Simulation summary

| Compound | Symmetry | Case | Functional | Remark | Result |
|---|---|---|---|---|---|
| NbP2 | C2/m, #12 | slab: large | RPBE | −0.06 eV on another face | H adsorption energy (RPBE) -0.47 eV |
| Ru5ZnAl6 | Immm | (100) surface | RPBE | - | H adsorption energy (RPBE) -0.46 eV; S adsorption energy (RPBE) -1.59 eV; RPBE adsorption energy of H relative to that of S 1.13 eV |
| Co21Al2B6 | Fm-3m, #225 | (111) surface plane | RPBE | - | H adsorption energy (RPBE) -0.56 eV |
| Cu6Sn5 | C2/c, #15 | (112) surface plane | RPBE | - | H adsorption energy (RPBE) 0.12 eV; OH adsorption energy (RPBE) 0.11 eV; relative adsorption energy E_ad(H) − E_ad(OH) at the RPBE level 0.01 eV |
| Pd3Ag3Zn2Al4 | P-3m1 | slab: large | RPBE | - | H adsorption energy (RPBE) 0.20 eV; CO adsorption energy (RPBE) -0.38 eV; relative adsorption energy E_ad(H) − E_ad(CO) at the RPBE level 0.58 eV |
| NiFeTi3Mo17S39 | P1, #1 | (001) surface plane | RPBE | relaxed again to a c axis 6% longer than its try's | H adsorption energy (RPBE) -0.13 eV; OH adsorption energy (RPBE) -0.01 eV; relative adsorption energy E_ad(H) − E_ad(OH) at the RPBE level -0.12 eV |
| LaPrSn6 | Amm2, #38 | (113) surface plane | RPBE | - | H adsorption energy (RPBE) -0.06 eV; CO adsorption energy (RPBE) -0.54 eV; relative adsorption energy E_ad(H) − E_ad(CO) at the RPBE level 0.48 eV |
| Pd5InAl2 | Pbam, #55 | - | RPBE | - | H adsorption energy (RPBE) -0.37 eV |
| La6AuTe5 | P-3m1, #164 | (01-14) surface plane | RPBE | - | H adsorption energy (RPBE) -0.31 eV |
| LaRh2B2 | Fddd | (111) surface, slab: large | RPBE | - | H adsorption energy (RPBE) -0.47 eV; N adsorption energy (RPBE) -1.60 eV; RPBE adsorption energy of H relative to that of N 1.13 eV |
| MoGaGe | Fdd2, #43 | (111) surface plane, slab: large | RPBE | - | H adsorption energy (RPBE) -0.25 eV; N adsorption energy (RPBE) -0.32 eV; RPBE adsorption energy of H relative to that of N 0.07 eV |
| Mo2SnB2 | I-4m2, #119 | (001) surface plane, slab: large | RPBE | - | H adsorption energy (RPBE) 0.61 eV |
| ZrBr3 | P63/mcm, #193 | (10-10) surface plane | RPBE | - | H adsorption energy (RPBE) 0.50 eV; OH adsorption energy (RPBE) -0.12 eV; relative adsorption energy E_ad(H) − E_ad(OH) at the RPBE level 0.62 eV |
| HfGeTe | P4/nmm | (001) surface | RPBE | - | H adsorption energy (RPBE) 0.84 eV; CH3 adsorption energy (RPBE) 1.78 eV; relative adsorption energy E_ad(H) − E_ad(CH3) at the RPBE level -0.94 eV |
| beta′-YMg7 | - | (001) surface plane | RPBE | - | H adsorption energy (RPBE) -0.45 eV |
| Sc8Zr28AuC32SCl6 | P3m1, #156 | (0001) surface plane, slab: large | RPBE | - | H adsorption energy (RPBE) -0.32 eV |